formula, method, remark, Δ_rE for separately adsorbed species [eV]
H-elimination step cyclo[C(CH2CH3)CH2CH2CH2CH]* → cyclo[C(CH2CH3)CH2CH2CHCH]* + H* on an Ru(0001) slab, r2SCAN+rVV10//rev-vdW-DF2, not checked against measurements, -0.53
H-elimination step cyclo[C(CHCH3)CHCHCHCH]* → cyclo[C(CHCH2)CHCHCHCH]* + H* on an Mo(110) slab, r2SCAN+rVV10//rev-vdW-DF2, not checked against measurements, -0.88